Simulation summary

Ru2Zn2Ge in P4/mbm by r²SCAN => optical absorption per unit volume of a small spherical particle in water between 400 and 700 nm 16 μm²/μm³, optical absorption per unit volume of a small spherical particle in water between 700 and 1350 nm 5.4 μm²/μm³
Ti3ZnGa2 in P4/mmm by r²SCAN => optical absorption per unit volume of a small spherical particle in water between 400 and 700 nm 15 μm²/μm³, optical absorption per unit volume of a small spherical particle in water between 700 and 1350 nm 5.9 μm²/μm³
Pb(XeF2)3(PF6)2 in C2/m by r²SCAN+rVV10 => average atomic basin volume of lead from Bader analysis 18.7 Å³, average atomic basin volume of phosphorus from Bader analysis 2.2 Å³, average atomic basin volume of xenon from Bader analysis 32.2 Å³, average atomic basin volume of fluorine from Bader analysis 14.3 Å³
K2Al2H2O3 in C2/m by r²SCAN => energy separation ΔE to the next valence band 0.32 eV
InGa2CrS6 in C2/c by r²SCAN => magnetization M 0.0 μB/atom
Ga3O3N in P1 by r²SCAN => n(N 2p) per atom summed over filled states 4.4, occupied N 2p band center relative to the valence band maximum -1.96 eV
SrPt4Bi12 in Im-3 by r²SCAN+rVV10 => average atomic basin volume of strontium from Bader analysis 22.1 Å³, average atomic basin volume of platinum from Bader analysis 24.6 Å³, average atomic basin volume of bismuth from Bader analysis 30.8 Å³
K2SnCl4·H2O in Pnma by r²SCAN => linear pressure coefficient of E_g -110 meV/GPa, theoretical volumetric deformation potential of the energy gap 1.39 eV, hydrostatic bulk modulus 12.6 GPa
C17H23Cl2N3O2Zn in P1 by HSE06 => theoretical direct band gap 3.99 eV, theoretical E_g^SOC 3.82 eV
Zr3CuN in Cmcm by r²SCAN => theoretical electronic band gap 0.0 eV
Sb(TeO3)Cl in Pnma by r²SCAN+SOC => valence-band spin splitting 0.00 meV, spin-splitting parameter α of the valence band 0.00 eV Å, conduction-electron spin splitting 0.00 meV, spin-splitting coefficient α_CB 0.00 eV Å
Rb2Li2NpSe4 in C2/m by r²SCAN+rVV10 => electron DOS mass m_de 10 m₀, N_c at 300 K 8.4e+20 cm^-3, ΔE to next CB (same spin) 0.00 eV, effective mass of a hole (m*_h) 2.4 m₀, effective hole mass for density of states calculations 2.6 m₀, effective density of states for holes at T = 300 K 1e+20 cm^-3